formula; system; functional; remark; result
amorphous In-Ga-Zn-O (In:Ga:Zn = 2:1:1); "O atom (bonded to 3 In and 1 Zn; 3.48 Å from the defect) at an O vacancy (charge +2; the missing O was bonded to 2 In and 1 Ga; nearest metals In at 2.2 Å, Ga at 2.9 Å, Zn at 3.2 Å, In at 3.4 Å and Ga at 3.8 Å)"; r2SCAN meta-GGA; "not checked against measurements; a learned potential made the glass; without the cell's charged background, about 0.2 eV higher per unit of positive charge; with the core hole its sign may differ"; "initial-state oxygen 1s core-electron binding energy minus its mean value in the film without defects 0.17 eV; initial-state ΔBE(O 1s) vs. the same atom without the defect -0.07 eV"
amorphous indium gallium oxide with an atomic In:Ga ratio of 3:1; "O atom (bonded to 3 In; 3.48 Å from the defect) at an O vacancy (charge 0; the missing O was bonded to 3 In and 1 Ga; nearest metals Ga at 1.5 Å, In at 1.8 Å, In at 2.4 Å, In at 3.3 Å and Ga at 3.3 Å)"; r2SCAN meta-GGA; "not checked against measurements; a learned potential made the glass; with the core hole its sign may differ"; "initial-state oxygen 1s core-electron binding energy minus its mean value in the film without defects 0.11 eV; initial-state ΔBE(O 1s) vs. the same atom without the defect 0.01 eV"
In2O3 in the amorphous phase; "O atom (bonded to 3 In; to 4 In without the defect; 1.65 Å from the defect) at an O vacancy (charge +2; the missing O was bonded to 4 In; nearest metals In at 1.9 Å, In at 2.3 Å, In at 2.6 Å, In at 2.8 Å and In at 3.0 Å)"; r2SCAN meta-GGA; "not checked against measurements; a learned potential made the glass; without the cell's charged background, about 0.2 eV higher per unit of positive charge; with the core hole its sign may differ"; "initial-state oxygen 1s core-electron binding energy minus its mean value in the film without defects 0.31 eV; initial-state ΔBE(O 1s) vs. the same atom without the defect 0.32 eV"
amorphous In-Ga-Zn-O (In:Ga:Zn = 3:1:1); O atom (neighbours Ga at 1.98 Å (which has 5 O), Zn at 1.99 Å (4 O), In at 2.08 Å (5 O), In at 2.20 Å (6 O)), defect-free quenched configuration #1; r2SCAN meta-GGA; "not checked against measurements; a learned potential made the glass"; initial-state oxygen 1s core-electron binding energy minus its mean value in the film without defects -0.20 eV
amorphous In-Ga-Zn-O (In:Ga:Zn = 2:1:2); "O atom (bonded to 2 Ga and 2 Zn; to 1 Ga and 2 Zn without the defect; 3.93 Å from the defect) at interstitial H (charge +1; as a hydroxyl; nearest metals Ga at 2.3 Å, Ga at 2.3 Å, Zn at 2.7 Å, In at 2.8 Å and Zn at 3.0 Å)"; r2SCAN meta-GGA; "not checked against measurements; a learned potential made the glass; without the cell's charged background, about 0.2 eV higher per unit of positive charge; with the core hole its sign may differ"; "initial-state oxygen 1s core-electron binding energy minus its mean value in the film without defects 0.56 eV; initial-state ΔBE(O 1s) vs. the same atom without the defect 0.88 eV"
amorphous InGaZnO4 (cooled at 3 K/ps); "O atom (bonded to 2 In and 2 Zn; 3.23 Å from the defect) at an O vacancy (charge +2; the missing O was bonded to 2 In and 1 Zn; nearest metals In at 2.2 Å, Zn at 2.5 Å, Ga at 2.9 Å, In at 3.4 Å and Zn at 3.5 Å)"; r2SCAN meta-GGA; "not checked against measurements; a learned potential made the glass; without the cell's charged background, about 0.2 eV higher per unit of positive charge; with the core hole its sign may differ"; "initial-state oxygen 1s core-electron binding energy minus its mean value in the film without defects 0.72 eV; initial-state ΔBE(O 1s) vs. the same atom without the defect 0.38 eV"
amorphous indium gallium oxide with an atomic In:Ga ratio of 1:2; "O atom (bonded to 3 Ga; 3.81 Å from the defect) (the higher in shift of 2 such) at an O vacancy holding two H (charge 0; as two H on metals; the missing O was bonded to 4 Ga; nearest metals Ga at 1.6 Å, Ga at 2.1 Å, Ga at 2.3 Å, Ga at 2.3 Å and Ga at 3.2 Å)"; r2SCAN meta-GGA; "not checked against measurements; a learned potential made the glass; with the core hole its sign may differ"; "initial-state oxygen 1s core-electron binding energy minus its mean value in the film without defects 0.27 eV; initial-state ΔBE(O 1s) vs. the same atom without the defect -0.22 eV"
amorphous In-Ga-Zn oxide (In:Ga:Zn = 5:1:6); "O atom (neighbours Zn at 2.12 Å (which has 4 O), In at 2.13 Å (5 O), In at 2.16 Å (5 O), Zn at 2.17 Å (5 O); 2.27 Å from the defect) at an O vacancy (charge +2; the missing O was bonded to 1 In and 3 Zn; nearest metals Zn at 2.0 Å, In at 2.3 Å, Zn at 2.4 Å, Zn at 2.5 Å and In at 3.6 Å)"; r2SCAN meta-GGA; "not checked against measurements; a learned potential made the glass; without the cell's charged background, about 0.2 eV higher per unit of positive charge; with the core hole its sign may differ"; "initial-state oxygen 1s core-electron binding energy minus its mean value in the film without defects 0.49 eV; initial-state ΔBE(O 1s) vs. the same atom without the defect 0.85 eV"
amorphous gallium zinc oxide with an atomic Ga:Zn ratio of 5:1; "O atom (neighbours Ga at 1.85 Å (which has 4 O), Ga at 1.96 Å (4 O), Zn at 2.01 Å (4 O), Ga at 2.25 Å (5 O); 3.12 Å from the defect) at an O vacancy (charge +2; the missing O was bonded to 1 Ga and 2 Zn; nearest metals Ga at 2.3 Å, Zn at 2.9 Å, Ga at 2.9 Å, Zn at 2.9 Å and Ga at 3.3 Å)"; r2SCAN meta-GGA; "not checked against measurements; a learned potential made the glass; without the cell's charged background, about 0.2 eV higher per unit of positive charge; with the core hole its sign may differ"; "initial-state oxygen 1s core-electron binding energy minus its mean value in the film without defects 0.90 eV; initial-state ΔBE(O 1s) vs. the same atom without the defect 0.42 eV"
amorphous In-Ga-Zn-O (In:Ga:Zn = 1:3:2); "O atom (of a hydroxyl; neighbours Ga at 1.89 Å (which has 4 O), Zn at 2.10 Å (4 O); H at 0.970 Å; 0.97 Å from the defect) at interstitial H (charge +1; as a hydroxyl; nearest metals Ga at 2.3 Å, Zn at 2.4 Å, Ga at 3.3 Å, Zn at 3.3 Å and Zn at 3.4 Å)"; r2SCAN meta-GGA; "not checked against measurements; a learned potential made the glass; without the cell's charged background, about 0.2 eV higher per unit of positive charge; with the core hole its sign may differ"; "initial-state oxygen 1s core-electron binding energy minus its mean value in the film without defects 1.07 eV; initial-state ΔBE(O 1s) vs. the same atom without the defect 1.54 eV"
amorphous In-Ga-Zn-O (In:Ga:Zn = 10:1:1); "O atom (bonded to 4 In; 2.94 Å from the defect) at an O vacancy (charge 0; the missing O was bonded to 4 In; nearest metals In at 1.9 Å, In at 2.1 Å, In at 2.3 Å, In at 2.3 Å and In at 3.4 Å)"; r2SCAN meta-GGA; "not checked against measurements; a learned potential made the glass; with the core hole its sign may differ"; "initial-state oxygen 1s core-electron binding energy minus its mean value in the film without defects 0.23 eV; initial-state ΔBE(O 1s) vs. the same atom without the defect -0.05 eV"
amorphous In-Ga-Zn-O (In:Ga:Zn = 1:1:2); "O atom (bonded to 1 In and 2 Ga; 2.51 Å from the defect) at an O vacancy (charge 0; the missing O was bonded to 1 Ga and 2 Zn; nearest metals Ga at 1.5 Å, Zn at 1.6 Å, Zn at 1.7 Å, Zn at 3.2 Å and Ga at 3.3 Å)"; r2SCAN meta-GGA; "not checked against measurements; a learned potential made the glass; with the core hole its sign may differ"; "initial-state oxygen 1s core-electron binding energy minus its mean value in the film without defects -0.25 eV; initial-state ΔBE(O 1s) vs. the same atom without the defect -0.01 eV"
a-Al2O3/a-InGaZnO4 stack; model's only O atom bonded to three Ga and one Zn in the amorphous InGaZnO4 in a stack; PBEsol on HSE06 geometries; "atoms' shifts narrowly missed their lab check; one small model of the interface"; initial-state O 1s binding energy minus the mean value inside amorphous InGaZnO4 0.66 eV
amorphous In-Ga-Zn-O (In:Ga:Zn = 5:1:3); "O atom (bonded to 2 In and 1 Zn; to 2 In and 2 Zn without the defect; 2.71 Å from the defect) at an O vacancy (charge +2; the missing O was bonded to 1 Ga and 2 Zn; nearest metals Zn at 2.4 Å, Ga at 2.5 Å, Zn at 2.7 Å, Zn at 3.0 Å and Zn at 3.4 Å)"; r2SCAN meta-GGA; "not checked against measurements; a learned potential made the glass; includes a lasting rearrangement of the glass; without the cell's charged background, about 0.2 eV higher per unit of positive charge; with the core hole its sign may differ"; "initial-state oxygen 1s core-electron binding energy minus its mean value in the film without defects -0.17 eV; initial-state ΔBE(O 1s) vs. the same atom without the defect -0.52 eV"
amorphous gallium zinc oxide with an atomic Ga:Zn ratio of 2:1; "O atom (bonded to 1 Ga and 2 Zn; 3.91 Å from the defect) at interstitial H (charge -1; as H on metal; nearest metals Zn at 1.6 Å, Zn at 1.7 Å, Zn at 2.4 Å, Zn at 2.8 Å and Ga at 3.5 Å)"; r2SCAN meta-GGA; "not checked against measurements; a learned potential made the glass; usually not the lowest form at this charge; includes a lasting rearrangement of the glass; without the cell's charged background, about 0.2 eV higher per unit of positive charge; with the core hole its sign may differ"; "initial-state oxygen 1s core-electron binding energy minus its mean value in the film without defects -0.51 eV; initial-state ΔBE(O 1s) vs. the same atom without the defect 0.10 eV"
amorphous In-Ga-Zn-O (In:Ga:Zn = 4:1:1); "O atom (bonded to 3 In; 2.87 Å from the defect) at an O vacancy (charge +2; the missing O was bonded to 3 In and 1 Zn; nearest metals In at 2.3 Å, In at 2.4 Å, In at 2.4 Å, Zn at 2.7 Å and Ga at 3.6 Å)"; r2SCAN meta-GGA; "not checked against measurements; a learned potential made the glass; includes a lasting rearrangement of the glass; without the cell's charged background, about 0.2 eV higher per unit of positive charge; with the core hole its sign may differ"; "initial-state oxygen 1s core-electron binding energy minus its mean value in the film without defects -0.45 eV; initial-state ΔBE(O 1s) vs. the same atom without the defect 0.22 eV"
amorphous In-Ga-Zn-O (In:Ga:Zn = 4:2:3); "O atom (bonded to 3 In and 1 Zn; 2.65 Å from the defect) at interstitial H (charge -1; as H on metal; nearest metals Ga at 1.6 Å, Zn at 2.0 Å, In at 2.7 Å, Zn at 3.0 Å and Zn at 3.3 Å)"; r2SCAN meta-GGA; "not checked against measurements; a learned potential made the glass; usually not the lowest form at this charge; without the cell's charged background, about 0.2 eV higher per unit of positive charge; with the core hole its sign may differ"; "initial-state oxygen 1s core-electron binding energy minus its mean value in the film without defects -0.47 eV; initial-state ΔBE(O 1s) vs. the same atom without the defect -0.17 eV"
amorphous indium zinc oxide with an atomic In:Zn ratio of 1:5; "O atom (bonded to 1 In and 3 Zn; 3.86 Å from the defect) at an O vacancy holding two H (charge +2; as one H on metal and a hydroxyl; the missing O was bonded to 3 In; nearest metals In at 2.1 Å, In at 2.2 Å, In at 2.9 Å, Zn at 3.5 Å and In at 3.6 Å)"; r2SCAN meta-GGA; "not checked against measurements; a learned potential made the glass; without the cell's charged background, about 0.2 eV higher per unit of positive charge; with the core hole its sign may differ"; "initial-state oxygen 1s core-electron binding energy minus its mean value in the film without defects -0.01 eV; initial-state ΔBE(O 1s) vs. the same atom without the defect -0.04 eV"
amorphous In-Ga-Zn-O (In:Ga:Zn = 2:2:1); "O atom (bonded to 2 In, 1 Ga and 1 Zn; 3.13 Å from the defect) at interstitial H (charge -1; as H on metal; nearest metals Zn at 1.6 Å, In at 1.9 Å, In at 3.0 Å, Zn at 3.3 Å and Zn at 3.3 Å)"; r2SCAN meta-GGA; "not checked against measurements; a learned potential made the glass; usually not the lowest form at this charge; includes a lasting rearrangement of the glass; without the cell's charged background, about 0.2 eV higher per unit of positive charge; with the core hole its sign may differ"; "initial-state oxygen 1s core-electron binding energy minus its mean value in the film without defects 0.19 eV; initial-state ΔBE(O 1s) vs. the same atom without the defect 0.12 eV"
amorphous In-Ga-Zn-O (In:Ga:Zn = 3:1:2); "O atom (bonded to 3 In and 1 Zn; 3.64 Å from the defect) at an O vacancy (charge +2; the missing O was bonded to 2 In and 1 Zn; nearest metals Zn at 2.0 Å, In at 2.3 Å, In at 2.6 Å, Ga at 3.2 Å and Zn at 3.3 Å)"; r2SCAN meta-GGA; "not checked against measurements; a learned potential made the glass; without the cell's charged background, about 0.2 eV higher per unit of positive charge; with the core hole its sign may differ"; "initial-state oxygen 1s core-electron binding energy minus its mean value in the film without defects 0.28 eV; initial-state ΔBE(O 1s) vs. the same atom without the defect 0.04 eV"
amorphous In-Ga-Zn-O (In:Ga:Zn = 1:4:1); "O atom (bonded to 1 In, 1 Ga and 2 Zn; 3.82 Å from the defect) at an O vacancy holding one H (charge +1; as H on metal; the missing O was bonded to 3 Ga; nearest metals Ga at 1.8 Å, Ga at 2.3 Å, Ga at 2.8 Å, Ga at 3.0 Å and Ga at 3.1 Å)"; r2SCAN meta-GGA; "not checked against measurements; a learned potential made the glass; without the cell's charged background, about 0.2 eV higher per unit of positive charge; with the core hole its sign may differ"; "initial-state oxygen 1s core-electron binding energy minus its mean value in the film without defects 0.67 eV; initial-state ΔBE(O 1s) vs. the same atom without the defect 0.05 eV"
amorphous In-Ga-Zn-O (In:Ga:Zn = 1:2:1); "O atom (bonded to 1 In and 2 Ga; 2.74 Å from the defect) at interstitial H (charge -1; as a hydroxyl; nearest metals Ga at 2.4 Å, Zn at 2.5 Å, Zn at 2.5 Å, In at 2.6 Å and Ga at 2.8 Å)"; r2SCAN meta-GGA; "not checked against measurements; a learned potential made the glass; metals trap two of the electrons, and in HSE06 such forms are almost never as stable as charge +1; without the cell's charged background, about 0.2 eV higher per unit of positive charge; with the core hole its sign may differ"; "initial-state oxygen 1s core-electron binding energy minus its mean value in the film without defects -0.01 eV; initial-state ΔBE(O 1s) vs. the same atom without the defect 0.13 eV"
amorphous In-Zn oxide (In:Zn = 1:1); "O atom (bonded to 1 In and 2 Zn; 3.50 Å from the defect) at interstitial H (charge -1; as H on metal; nearest metals Zn at 1.7 Å, In at 1.8 Å, In at 3.1 Å, Zn at 3.1 Å and In at 3.3 Å)"; r2SCAN meta-GGA; "not checked against measurements; a learned potential made the glass; usually not the lowest form at this charge; includes a lasting rearrangement of the glass; without the cell's charged background, about 0.2 eV higher per unit of positive charge; with the core hole its sign may differ"; "initial-state oxygen 1s core-electron binding energy minus its mean value in the film without defects -0.70 eV; initial-state ΔBE(O 1s) vs. the same atom without the defect 0.20 eV"
amorphous In-Ga-Zn-O (In:Ga:Zn = 3:2:1); "O atom (bonded to 4 In; 3.27 Å from the defect) at an O vacancy (charge +2; the missing O was bonded to 2 In, 1 Ga and 1 Zn; nearest metals Zn at 2.5 Å, In at 2.8 Å, Ga at 2.8 Å, In at 3.3 Å and In at 3.5 Å)"; r2SCAN meta-GGA; "not checked against measurements; a learned potential made the glass; includes a lasting rearrangement of the glass; without the cell's charged background, about 0.2 eV higher per unit of positive charge; with the core hole its sign may differ"; "initial-state oxygen 1s core-electron binding energy minus its mean value in the film without defects -0.39 eV; initial-state ΔBE(O 1s) vs. the same atom without the defect 0.07 eV"